r²SCAN predicts that orthorhombic SrCaPdSi3 in #69 has a volume-normalized absorption cross section of a small nanosphere in water (400–700 nm) of 14 μm²/μm³ and a volume-normalized absorption cross section of a small nanosphere in water (700–1350 nm) of 8.3 μm²/μm³.
r²SCAN predicts that monoclinic Zr6Ir5Pd in #10 has a volume-normalized absorption cross section of a small nanosphere in water (400–700 nm) of 17 μm²/μm³ and a volume-normalized absorption cross section of a small nanosphere in water (700–1350 nm) of 4.9 μm²/μm³.
r2SCAN+rVV10 predicts that rhombohedral Bi4Te3 in #166 has a volume-normalized absorption cross section of a small nanosphere in water (400–700 nm) of 6.4 μm²/μm³ and a volume-normalized absorption cross section of a small nanosphere in water (700–1350 nm) of 2.0 μm²/μm³.
r²SCAN gives trigonal Ni2PtSn6 in #162 a volume-normalized absorption cross section of a small nanosphere in water (400–700 nm) of 12 μm²/μm³ and a volume-normalized absorption cross section of a small nanosphere in water (700–1350 nm) of 3.5 μm²/μm³.
r²SCAN predicts that monoclinic Mg2Ag4Zn3 in #12 has a volume-normalized absorption cross section of a small nanosphere in water (400–700 nm) of 16 μm²/μm³ and a volume-normalized absorption cross section of a small nanosphere in water (700–1350 nm) of 2.4 μm²/μm³.
r²SCAN predicts that tetragonal Ag2Au9In in #123 has a volume-normalized absorption cross section of a small nanosphere in water (400–700 nm) of 29 μm²/μm³ and a volume-normalized absorption cross section of a small nanosphere in water (700–1350 nm) of 1.1 μm²/μm³.
r²SCAN gives orthorhombic ScPd8Te2 in #71 a volume-normalized absorption cross section of a small nanosphere in water (400–700 nm) of 15 μm²/μm³ and a volume-normalized absorption cross section of a small nanosphere in water (700–1350 nm) of 5.6 μm²/μm³.
r²SCAN predicts that tetragonal ZrTi2Ga4 in #139 has a volume-normalized absorption cross section of a small nanosphere in water (400–700 nm) of 13 μm²/μm³ and a volume-normalized absorption cross section of a small nanosphere in water (700–1350 nm) of 5.7 μm²/μm³.
r²SCAN gives orthorhombic Cu2IrS4 in #74 a volume-normalized absorption cross section of a small nanosphere in water (400–700 nm) of 17 μm²/μm³ and a volume-normalized absorption cross section of a small nanosphere in water (700–1350 nm) of 11 μm²/μm³.
r2SCAN+rVV10 gives orthorhombic Ag2SbSeS2 in #36 a volume-normalized absorption cross section of a small nanosphere in water (400–700 nm) of 6.6 μm²/μm³ and a volume-normalized absorption cross section of a small nanosphere in water (700–1350 nm) of 4.5 μm²/μm³.
r²SCAN gives rhombohedral ordered Ag3Ga0.5Al0.5 in #148 a volume-normalized absorption cross section of a small nanosphere in water (400–700 nm) of 17 μm²/μm³ and a volume-normalized absorption cross section of a small nanosphere in water (700–1350 nm) of 2.9 μm²/μm³.
r²SCAN predicts that HfTiCu4Al2 in P4/mmm has a volume-normalized absorption cross section of a small nanosphere in water (400–700 nm) of 16 μm²/μm³ and a volume-normalized absorption cross section of a small nanosphere in water (700–1350 nm) of 6.5 μm²/μm³.
r2SCAN+rVV10 predicts that cubic Ba12In3O4 in #204 has a volume-normalized absorption cross section of a small nanosphere in water (400–700 nm) of 28 μm²/μm³ and a volume-normalized absorption cross section of a small nanosphere in water (700–1350 nm) of 11 μm²/μm³.
r²SCAN gives ThCr2Si2-type BaRh2As2 a volume-normalized absorption cross section of a small nanosphere in water (400–700 nm) of 17 μm²/μm³ and a volume-normalized absorption cross section of a small nanosphere in water (700–1350 nm) of 9.5 μm²/μm³.
r²SCAN gives tetragonal Sc5Mg2Ni2Au in #127 a volume-normalized absorption cross section of a small nanosphere in water (400–700 nm) of 22 μm²/μm³ and a volume-normalized absorption cross section of a small nanosphere in water (700–1350 nm) of 6.3 μm²/μm³.
r²SCAN gives hexagonal CaAg2Zn3 in #191 a volume-normalized absorption cross section of a small nanosphere in water (400–700 nm) of 30 μm²/μm³ and a volume-normalized absorption cross section of a small nanosphere in water (700–1350 nm) of 2.3 μm²/μm³.